Calculated properties

Sc₃MgGeN₅ (#6) by r2SCAN => formation energy -1.54 eV per atom